Crystal  Space group  Functional  Result
YAuIn₃  #107  r2SCAN  shear modulus μ 28.2 GPa; Young's modulus 74.8 GPa; Poisson ratio 0.32; mass density 8.61 g/cc; modulus of hydrostatic compression 70.9 GPa; universal anisotropy factor AU 0.23
CeMgInCl₆  #163  r2SCAN+U  electron DOS effective mass 34 mₑ; conduction band effective density of states Nc at 300 K 5e+21 cm^-3; separation between the lowest conduction band and the next one of the same spin 0.00 eV; separation between Ec↑ and Ec↓ 0.83 eV; density-of-states mass md* for holes 23 mₑ; effective density of states in the valence band at 300 K 2.8e+21 cm^-3
Zr2Ni2Sn  Cmmm  r2SCAN  calculated band gap with SOC 0.00 eV
La3ZrAs4  Cmmm  r2SCAN+rVV10  orbital-resolved DOS at EF for La 5d (eV⁻¹ per La atom) 0.29; orbital-resolved DOS at EF for La 4f (eV⁻¹ per La atom) 0.061; orbital-resolved DOS at EF for Zr 4d (eV⁻¹ per Zr atom) 0.64; orbital-resolved DOS at EF for As 4s (eV⁻¹ per As atom) 0.002; orbital-resolved DOS at EF for As 4p (eV⁻¹ per As atom) 0.088
BaLaAu₂  #11  r2SCAN  volume-normalized absorption cross section of a small nanosphere in water (400–700 nm) 31 μm²/μm³; volume-normalized absorption cross section of a small nanosphere in water (700–1350 nm) 6.5 μm²/μm³
FePd₅  #189  r2SCAN  average Bader charge of Fe 0.86 e; average Bader charge of Pd -0.17 e
Ba₂MnTe₃  #63  r2SCAN+rVV10  hole mass along the b-axis 2.9 mₑ; mh* along c 5.0 mₑ; hole effective mass along a 7.8 mₑ
BaGa₂Sn₂  #139  r2SCAN  N(EF) 0.35 per eV per atom
ScPdPt₂  #123  r2SCAN  imaginary part of the interband dielectric function at 3 eV 23; imaginary part of the interband dielectric function at 5 eV 7.9
CrSe₃  #11  r2SCAN+rVV10 shifted to the HSE06 gap  n∞ 3.40; ion-clamped dielectric constant 11.5; index of refraction at 589 nm 3.74; Δn(λ → ∞) 0.467; birefringence at 589 nm 0.663; direct optical absorption onset E_onset at 1 μm⁻¹ 1.14 eV
Ir₂Al₃  #164  r2SCAN  plasma frequency 5.91 eV; root-mean-square Fermi velocity 6.08 ×10⁵ m/s; λ × ρ0 9.54 ×10⁻¹⁶ Ω m²; smallest intraband plasma frequency 4.95 eV; largest principal plasma frequency 6.34 eV; figure of merit ρλ along the optimal transport axis 8.42 ×10⁻¹⁶ Ω m²
Sr₂FeN₂  #2  r2SCAN  bulk modulus K 74 GPa